Task: estimate the PBEsol ΔSCF on r2SCAN+rVV10 geometries result for an N atom (in C2H6N; bonded to 2 C, and to 2 Ru of the surface) of the adsorbed product of the step Ti(NMe2)4 → Ti(NMe2)3* + NMe2* on uncovered (0001) face of ruthenium (coverage 0.99 per nm²) (remark: its lab check passed, but had no case like this; the product may have lower forms).
Answer: N 1s binding energy (referenced to the Fermi level, calibrated to one measured line) 398.66 eV

Task: estimate the HSE06 on r2SCAN geometries result for an O vacancy (charge +1; the missing O was bonded to 1 In, 1 Ga and 1 Zn; nearest metals Ga at 1.9 Å, In at 2.1 Å, Zn at 2.1 Å, Zn at 3.4 Å and Ga at 3.5 Å) in non-crystalline In–Ga–Zn oxide with [In]:[Ga]:[Zn] = 1:2:1 (remark: not checked against measurements; a learned potential made the glass; this form is never the stable one in HSE06).
Answer: standard deviation of the full EPR spectrum due to In, Ga and H hyperfine splittings 140.1 mT, rms width of the whole ESR spectrum from In, Ga and H hyperfine coupling with the dominant nucleus omitted 35.6 mT and effective fraction of the ~170-atom cell over which the spin is delocalised (participation ratio) 0.050